{"formula": "one H2 molecule on free-standing monolayer 1H-MoS2 with a vacancy of one Mo and three of its S neighbours (cut from the upper face)", "xc": "rev-vdW-DF2 on r²SCAN+rVV10 geometries", "remark": "r2SCAN+rVV10 missed its lab check on the few such cases measured; the defect has reconstructed, with an atom moved to another site; one such state, which may not be the lowest", "energy of the chemisorbed state relative to the free gas molecule [eV]": 0.235}
{"formula": "one O2 molecule on free-standing monolayer h-BN with a ten-atom hole (two fused rings) whose 8 rim atoms each carry one H", "case": "the relaxed defect's two sides differ, and one is called the upper", "xc": "HSE06-D3(BJ) on r²SCAN+rVV10 geometries", "remark": "r2SCAN+rVV10 missed its lab check on the few such cases measured; bonds of the sheet break open; the molecule pulls one of the sheet's atoms from its place; one such state, which may not be the lowest", "energy of the chemisorbed state relative to the free gas molecule [eV]": -2.04}
{"formula": "one He atom on free-standing graphene with a four-atom hole (one C and its three neighbours)", "xc": "r²SCAN+rVV10", "remark": "r2SCAN+rVV10 missed its lab check on the few such cases measured", "energy at the translocation transition state relative to the isolated gas species and membrane [eV]": 0.59, "E_ads (physisorption, negative = bound) [eV]": -0.014, "through-plane migration barrier (physisorbed state → TS) [eV]": 0.61}
{"formula": "single HF molecule + free-standing graphene with an N-substituted divacancy (4 rim atoms replaced by N)", "xc": "r²SCAN+rVV10", "remark": "r2SCAN+rVV10 missed its lab check on the few such cases measured", "energy at the translocation transition state relative to the isolated gas species and membrane [eV]": 3.10, "E_ads (physisorption, negative = bound) [eV]": -0.700, "through-plane migration barrier (physisorbed state → TS) [eV]": 3.80}